orthorhombic Al4CaNi2Sc (Amm2)
functional: r²SCAN
λep: 0.326
electron mean free path at room temperature: 7.026 nm

orthorhombic AgNiY (Cmcm), in the unit cell of YPtAg
functional: r²SCAN
λep: 0.333
electron mean free path at room temperature: 7.159 nm

cubic AlMo2W (Fm-3m)
functional: r²SCAN
remark: doubtful: two programs disagree under PBEsol
λep: 0.541

cubic InLi2Pt (F-43m)
functional: r²SCAN
λep: 0.412
electron mean free path at room temperature: 11.20 nm

rhombohedral CGe3 (R3m), -0.75% axial strain in the [11-20] direction
functional: r²SCAN
remark: doubtful
λep: 0.213
electron mean free path at room temperature: 13.10 nm

monoclinic HfMo2Si2Zr (Cm), in the unit cell of HfZrTa2Si2
functional: GGA-PBEsol
λep: 0.250
electron mean free path at room temperature: 5.043 nm

trigonal BaSi2 (P-3m1), -2.25% biaxial strain in the (11-20) plane, other dimensions held
functional: r²SCAN
λep: 0.378
electron mean free path at room temperature: 8.920 nm

monoclinic AgGaZr (C2/m)
functional: r²SCAN
λep: 0.408
electron mean free path at room temperature: 4.880 nm